1. half-Heusler ScPdSb: r²SCAN+rVV10 net spin moment 0.00 μ_B/atom
2. RbBiHf2O6 (#99): HSEsol formation enthalpy -2.74 eV per atom